DFT results

compound & space group & system & functional & mean outward displacement of first-shell atoms from the defect site [angstrom] & maximum change in position of a host atom [angstrom] \\
\hline
NaAcTe$_{2}$ & R$\bar{3}$m & neutral Na vacancy (V$_{\mathrm{Na}}$), 28-atom cell & r²SCAN & 0.064 & 0.076 \\
MnPt14Pd & P4/mmm & neutral Pt vacancy (site 4 of 5), 32-atom cell & r²SCAN & -0.057 & 0.111 \\
ScNiGa$_{5}$ & P4/mmm & neutral Ni vacancy (V$_{\mathrm{Ni}}$), 28-atom cell & r²SCAN & -0.099 & 0.100 \\
rhombohedral Tl$_{2}$LaRbI$_{6}$ & R3, No. 146 & neutral La antisite on the Tl site (site 1 of 2), 30-atom simulation cell & r²SCAN & -0.227 & 0.478 \\
Pt$_{3}$Cu$_{5}$ & Cmmm & neutral Cu on the Pt site (Cu$_{\mathrm{Pt}}$) (next to 8 Cu and 4 Pt), 32-atom cell & r²SCAN & -0.040 & 0.059 \\
Ag$_{9}$In$_{2}$Bi & P4/mmm & neutral In vacancy (V$_{\mathrm{In}}$), 24-atom cell & r²SCAN & -0.044 & 0.078 \\
NbCu2 & P63/mmc & neutral Cu-on-Nb antisite, 36-atom cell & r²SCAN & -0.025 & 0.089 \\
Ag$_{2}$HgGeS$_{2}$Se$_{2}$ & C2 & neutral S on the Se site (S$_{\mathrm{Se}}$), 32-atom cell & HSE06 & -0.095 & 0.175 \\